aqueous Si–Si hydrolysis of the silicon model cluster SiH2(SiH3)–SiH3, 3 additional explicit water molecules, pure water, direct pathway without an adduct
functional: ωB97M-V/SMD//B3LYP-D4
remark: this method missed its lab check
gas-phase electronic part of the Gibbs energy barrier at 25 °C: 163.9 kJ/mol
continuum solvation part of the Gibbs energy barrier at 25 °C: -67.2 kJ/mol
zero-point part of the Gibbs energy barrier at 25 °C: -8.1 kJ/mol
thermal enthalpy part of the Gibbs energy barrier at 25 °C: -0.9 kJ/mol
entropic (-TΔS) part of the Gibbs energy barrier at 25 °C: 43.0 kJ/mol

NH2/NH-terminated amorphous Si3N4 (4.3 NH2/nm², 4.3 NH/nm²), dicarbonyl(methylcyclopentadienyl)(nitrosyl)molybdenum adsorbed, in-plane cell area 1.16 nm²
functional: transition-state theory on optB88-vdW//r2SCAN+rVV10
remark: not checked against measurements; one patch of a glass that a learned potential made; the slab has a lower form
Arrhenius activation energy of molecular desorption (250 °C): 0.89 eV
log10 of the rate constant of molecular desorption in s⁻¹ (150 °C): 7.5
log10 of the rate constant of molecular desorption in s⁻¹ (250 °C): 9.5
log10 of the rate constant of molecular desorption in s⁻¹ (350 °C): 10.9
log10 of the rate constant of molecular desorption in s⁻¹ (450 °C): 11.8

P42/nmc-phase Hf0.5Zr0.5O2 whose cation sites are 6.25% Gd and whose O sites are 1.56% vacant, the vacancies compensating the dopant, film constrained in plane to the (001) net of the polar phase, biaxially strained by -2%, own lowest-energy orientation, alloy modeled by one Hf15Zr15Gd2O63 SQS
functional: DFT (LDA)
remark: the same calculation in r2SCAN+rVV10 missed its lab check
energy relative to the polar Pca21 film: -12.1 meV per formula unit

the (11-28) twin boundary in WC-type TaN
functional: RPBE
remark: not checked against measurements
work of separation: 3.47 J/m²

pristine α-Al2O3(0001), surface Al atom (bonded to 3 O, and to N of the adsorbate; 0.3 Å above the adsorbate-free surface's top heavy atom; one of 2 alike) beside reacted ZrCp(NMe2)3 (split into C6H18N3Zr (on Al and O) and C5H5 (on Al)), θ = 0.73 nm⁻²
functional: r2SCAN ΔSCF on r2SCAN+rVV10 geometries
remark: its lab check passed, but had no case like this; other products may be lower
core-level Al 2p3/2 binding-energy shift (relative to the substrate's own line): -0.52 eV
initial-state part of the Al 2p3/2 shift (relative to the substrate's own line): -0.66 eV
final-state (screening) part of the Al 2p3/2 shift (relative to the substrate's own line): 0.14 eV

non-crystalline TiO2 with 4.1 surface OH groups per square nanometer, reaction C5H13O2Si* + H2O → C5H14O3Si + H* at a full inhibitor layer of trimethoxy(propyl)silane (bound by Si(nPr)(OMe)3 + H* → SiC5H13O2* + CH4O; 2.0 per nm²), 1.46 nm² supercell, gas pressure 10 Pa
functional: transition-state theory on r2SCAN+rVV10
remark: this method missed its lab check on layers' densities and losses; one patch of a glass that a learned potential made; the loss may only thin the layer; the reference surface relaxed to a lower form
log10 of the net rate per site in s⁻¹, ignoring competing reactions (150 °C): -9.7
log10 of the net rate per site in s⁻¹, ignoring competing reactions (250 °C): -8.0
log10 of the net rate per site in s⁻¹, ignoring competing reactions (350 °C): -6.8
log10 of the net rate per site in s⁻¹, ignoring competing reactions (450 °C): -5.9

O2 adsorbed on Ir(111) precovered with 1.9 (MeCp) per nm², 1.61 nm² cell
functional: rev-vdW-DF2
shortest bond from adsorbate O to surface Ir: 1.99 Å
O-O bond length within the adsorbate: 1.44 Å

reaction Rh(acac)(cod)* → Rh(cyclo[CH2CH2CHCHCH2CHCHCH])(acac)* + H* on Rh(111) precovered with 2.5 CH3 per nm², 1.57 nm² cell, acac: acetylacetonate, cod: 1,5-cyclooctadiene
functional: r2SCAN+rVV10//rev-vdW-DF2
remark: the same calculation in rev-vdW-DF2 missed its lab check on clean surfaces' barriers; the search may have missed a lower arrangement of the layer; the slab's lower magnetic state isn't used
energy of the transition state less that on the clean surface, both relative to the gas: 0.55 eV

hydrogenated amorphous silicon carbon nitride (SiCN:H) with 39 at.% H (model composition Si36N22C28H54), reaction Si-H + H2 → Si-H + H2 of one molecule with one Si-H bond, at one 1.49 Å Si–H bond selected for a low transition-state energy, attacked Si coordinated by 1 H, 2 N and 1 C, leaving H by 1 Si
functional: PBE0-D3(BJ) on r2SCAN+rVV10 geometries
remark: not checked against measurements; the glass is a bond-switching model
energy of the molecule beside the bond before it reacts (relative to the free gas and the empty glass): -0.14 eV

amorphous indium gallium oxide with an atomic In:Ga ratio of 1:5, O atom (of a hydroxyl; neighbours Ga at 1.85 Å (which has 4 O), Ga at 1.97 Å (5 O); H at 1.019 Å; 1.02 Å from the defect) at interstitial H (charge -1; as a hydroxyl; nearest metals Ga at 2.5 Å, Ga at 2.5 Å, Ga at 2.7 Å, Ga at 3.0 Å and Ga at 3.1 Å)
functional: r2SCAN ΔSCF
remark: a learned potential made the glass; metals trap two of the electrons, and in HSE06 such forms are almost never as stable as charge +1; includes a lasting rearrangement of the glass; without the cell's charged background, about 0.2 eV higher per unit of positive charge
core-level O 1s binding-energy shift (relative to its element's mean in the defect-free film): 0.63 eV

gas-phase ion-pair formation e⁻ + (SiMe2O)3 → C6H17O3Si3⁺ (SMILES [CH2][Si]1(C)O[Si](C)(C)O[Si](C)(C)O1) (rearranged) + H⁻ + e⁻, parent molecule: hexamethylcyclotrisiloxane
functional: r2SCAN-D4//ωB97X-D3(BJ)
remark: not checked against measurements
thermochemical threshold energy at 0 K: 9.71 eV

amorphous SiBCN with 8 at.% H (Si28B24N54C8H10 model), reaction Si-N + H2O → Si-OH + H-N of one molecule with one Si-N bond, attack on Si bonded to 3 N and 1 C, at one 1.86 Å bond chosen for a low-energy TS, the leaving N linking 3 Si with angles of 107° and 119° to that bond
functional: PBE0-D3(BJ) on r2SCAN+rVV10 geometries
remark: barely checked against measurements; the glass is a bond-switching model; this glass's gap and easiest reactions may be those of defects; probably about 0.2 eV too low, to judge by coupled cluster on molecules
transition-state energy (relative to the free gas and the empty glass): -0.59 eV
activation barrier (from the molecule's lowest state beside the bond): 0.23 eV

amorphous SiO2 with 4.1 OH per nm², reaction [C11H19O2]* + HfCp(NMe2)3 → NMe2* + [C11H19O2]Hf(C5H5)(NMe2)2* (HfCp(NMe2)3 = (cyclopentadienyl)tris(dimethylamido)hafnium) at a full inhibitor layer of 2,2,6,6-tetramethyl-3,5-heptanedione (enol) (bound by Hthd + OH* → C11H19O2* + H2O; 1.4 per nm²), less one molecule per cell,, 1.45 nm² cell
functional: optB88-vdW//r2SCAN+rVV10
remark: not checked against measurements; an unconfirmed saddle; one patch of a glass that a learned potential made; the slab has a lower form
transition-state energy (relative to the separated reactants): 1.63 eV
activation barrier (from the adsorbed state): 2.97 eV

clean (0001) facet of Ru, reaction RuO4 → RuO4* (between the inhibitors) at a full inhibitor layer of butanal (bound by butanal → C4H7O* + ½ H2; 3.8 per nm²), 1.57 nm² supercell, gas pressure 10 Pa
functional: transition-state theory on r2SCAN+rVV10
remark: not checked against measurements; from a constrained structure, not a true saddle; the adsorbed precursor is ionized, so this holds only at about one per cell; the inhibitors move aside, over an unknown barrier; the top may be a constrained point on the way into the layer; with estimated vibrations
log10 of the net rate per site in s⁻¹, ignoring competing reactions (150 °C): 4.3
log10 of the net rate per site in s⁻¹, ignoring competing reactions (250 °C): 4.2
log10 of the net rate per site in s⁻¹, ignoring competing reactions (350 °C): 4.0

underdense amorphous InGaZnO4 of density 5.53 g/cm³, O atom (bonded to 1 In and 2 Ga; 3.92 Å from the defect) at interstitial H (charge -1; as a hydroxyl; nearest metals Zn at 2.4 Å, Zn at 2.4 Å, Ga at 2.5 Å, In at 2.9 Å and Ga at 2.9 Å)
functional: HSE06 on r2SCAN geometries
remark: such values missed their lab check; a learned potential made the glass; metals trap two of the electrons, and in HSE06 such forms are almost never as stable as charge +1; includes a lasting rearrangement of the glass
quadrupole coupling C_Q of ¹⁷O: 4.65 MHz

antipolar orthorhombic (Pbca) ZrO2 with Ge on 12.5% of the cation sites, with the dopants clustered on neighbouring sites, fully relaxed Zr28Ge4O64 supercell
functional: r2SCAN+rVV10
effective coordination number of Ge: 5.4
mean bond length of Ge: 1.912 Å
effective coordination number of Zr: 6.7
mean bond length of Zr: 2.142 Å
effective coordination number of O: 3.2
mean bond length of O: 2.101 Å

grain boundary diffusion of Se along the Σ5 (210)[001] symmetric tilt grain boundary in fcc Ag
functional: DFT-PBEsol
remark: the same calculation in r2SCAN missed its lab check; may depend on the cell's width
energy of the pair of substitutional Se and a vacancy on Ag sites above the most stable state of Se there: 0.09 eV

hexagonal palladium silicide
functional: r2SCAN + Boltzmann transport
remark: this method missed its lab check; the phonons aren't converged
electron mean free path at 295 K, as ρλ over the phonon-limited resistivity (along a): 8.91 nm
electron mean free path at 295 K, as ρλ over the phonon-limited resistivity (along c): 7.87 nm
current-weighted electron mean free path at 295 K (along a): 9.36 nm
current-weighted electron mean free path at 295 K (along c): 8.59 nm

amorphous Ga2O3, O atom (of a hydroxyl; neighbours Ga at 1.92 Å (which has 4 O), Ga at 1.93 Å (5 O); H at 0.968 Å; 0.97 Å from the defect) at interstitial H (charge +1; as a hydroxyl; nearest metals Ga at 2.5 Å, Ga at 2.6 Å, Ga at 2.9 Å, Ga at 3.0 Å and Ga at 3.3 Å)
functional: HSE06 ΔSCF on r2SCAN geometries
remark: a learned potential made the glass; without the cell's charged background, about 0.2 eV higher per unit of positive charge
core-level O 1s binding-energy shift (relative to its element's mean in the defect-free film): 1.94 eV

Si–O cleavage reaction Si(OSiH3)2(CH3)–OSiH3 + HF2⁻ + NH4⁺ in water (cluster model of low-κ OSG), explicit solvation by 3 extra waters, 1 molar etchant in preassociated form, associative channel
functional: LC-ωPBE-D3(BJ)/SMD//B3LYP-D4
remark: this method missed its lab check
Gibbs energy of the reactant complex relative to the separated reactants (25 °C): 33.4 kJ/mol
Gibbs energy of the intermediate relative to the separated reactants (adduct, 25 °C): 65.7 kJ/mol
Gibbs energy of the product complex relative to the separated reactants (25 °C): 38.1 kJ/mol

2×1-reconstructed Si(100) with both atoms of each dimer terminated by one H apiece, reaction PCl3 → PCl2* + Cl*, 1.18 nm² supercell, gas pressure 10 Pa
functional: transition-state theory on r2SCAN+rVV10
remark: this method missed its lab check on sticking probabilities; with estimated vibrations
log10 of the prefactor of the reaction from the adsorbed state in s⁻¹ (250 °C): 11.7
log10 of the rate constant of the reaction from the adsorbed state in s⁻¹ (250 °C): -2.5

a-InGaZnO (In:Ga:Zn = 4:1:1), In atom (bonded to 6 O; 2.48 Å from the defect) at interstitial H (charge -1; as H on metal; nearest metals Zn at 1.7 Å, In at 2.3 Å, In at 2.4 Å, In at 2.5 Å and In at 3.0 Å)
functional: DFT (r2SCAN)
remark: not checked against measurements; a learned potential made the glass; usually not the lowest form at this charge; includes a lasting rearrangement of the glass; without the cell's charged background, about 0.2 eV higher per unit of positive charge; with the core hole its sign may differ
initial-state In 1s binding-energy shift (relative to its element's mean in the defect-free film): 0.36 eV
initial-state In 1s binding-energy shift (relative to the same atom without the defect): 0.69 eV

zinc blende SiGe, nitrogen dopant on a silicon site (N_Si), an ordered alloy, charge 0, Td symmetry, atom: the defect's N, with 4 Ge as neighbours
functional: PBEsol at r2SCAN's lattice
remark: the cell may be too small; may depend on the cell's size and k-points
single-atom (Einstein) wavenumber (stiffest axis, with all other atoms held): 361 cm-1

Ge(110), with one H on each top Ge atom, etch step (*Ge)(*GeH)2GeF + HF(g) + NH3(g) → (*Ge)(*GeH)GeF2 + *GeH2 + NH3(g) (HF breaking the Ge-Ge chain bond, with NH3 as the proton's relay), 1.36 nm² cell
functional: r2SCAN+rVV10
remark: its k-points omit Γ, so the gap may be too wide
lowest unoccupied level of the slab (after the step, with any gaseous product gone, relative to vacuum): -3.22 eV

clean (111) facet of Cu, reaction Hf(NMe2)4 → Hf(NMe2)3* + NMe2* (Hf(NMe2)4 = tetrakis(dimethylamido)hafnium) at a full inhibitor layer of ethanol (bound by EtOH → C2H5O* + ½ H2; 4.7 per nm²), in-plane cell area 1.48 nm²
functional: rev-vdW-DF2//r2SCAN+rVV10
remark: not checked against measurements; a product has no bond to the surface, and might desorb; includes a rearrangement of the surface; the inhibitors move aside, over an unknown barrier
reaction energy (from the separated reactants to the adsorbed products): -0.79 eV

a free-standing (112) film of 8 cation layers cut from tetragonal (P42/nmc) Hf0.5Zr0.5O2, indexed on a 3.6 × 3.6 × 5.2 Å cell, Hf and Zr in alternate planes, with 1 × (3 O replaced by 2 N) on each face per 37 Å² cell
functional: HSE06 on r2SCAN+rVV10 geometries
remark: not checked against measurements; it may have no barrier to the lower form; only metastable; the k-mesh can miss a band edge
ionisation energy (face with the higher vacuum level): 5.97 eV
ionisation energy (face with the lower vacuum level): 5.89 eV
electron affinity (face with the higher vacuum level): 1.43 eV
electron affinity (face with the lower vacuum level): 1.36 eV
computed band gap (counting any surface states): 4.54 eV

wurtzite gallium(III) nitride, cobalt dopant on a gallium site (Co_Ga), charge 0, spin 2, about Cs symmetry, nucleus: Ga with 4 N at 1.94 to 1.96 Å, 3.18 Å from the atom with the most spin
functional: hybrid DFT (HSE06)
remark: the isotropic part lacks core polarization
isotropic ⁶⁹Ga hyperfine coupling a: 3.33 MHz
axial ⁶⁹Ga hyperfine coupling b (A∥ = a + 2b): 1.30 MHz

anatase TiO2 with 1 Al for Ti and 1 interstitial H in 16 formula units, lowest arrangement found, stress-free, space group P1
functional: r2SCAN+rVV10
remark: not checked against measurements
computed band gap: 2.55 eV

uncovered (110) face of molybdenum, C atom (bonded to H, 2 C and Ru; one of 4 alike) of intact adsorbed tricarbonyl(1,3-cyclohexadiene)ruthenium, θ = 0.89 nm⁻²
functional: r2SCAN on r2SCAN+rVV10 geometries
Bader charge of C (ground state): -0.12 e
range of the initial-state C 1s shifts over the like atoms (highest less lowest): 0.45 eV

a-InGaZnO (In:Ga:Zn = 2:1:1), O atom (bonded to 3 In and 1 Ga; 3.06 Å from the defect) at interstitial H (charge -1; as H on metal; nearest metals In at 1.7 Å, In at 2.1 Å, Zn at 2.5 Å, In at 3.2 Å and In at 3.4 Å)
functional: DFT (r2SCAN)
remark: such values missed their lab check; a learned potential made the glass; usually not the lowest form at this charge; includes a lasting rearrangement of the glass
quadrupole coupling C_Q of ¹⁷O: 3.16 MHz
field-gradient asymmetry η: 0.30

gaseous C8H18Si2 (SMILES C[Si](C)(C)C#C[Si](C)(C)C), from the crystal with space group P21/c, 2 formula units per primitive cell
functional: rev-vdW-DF2
dipole moment: 0.00 D
mean Si-C bond length: 1.869 Å

aqueous equilibrium C4H15N3²⁺ ⇌ C4H14N3⁺ + H⁺, ligand, in any protonation state: diethylenetriamine
functional: DLPNO-CCSD(T)/CBS//B3LYP-D4 plus ωB97M-V/SMD solvation with no outer waters and a literature proton hydration energy
remark: the same calculation in ωB97M-V/SMD missed its lab check; the method's mean absolute error on like measurements is 3.2 log units
pKa at 25 °C: 7.5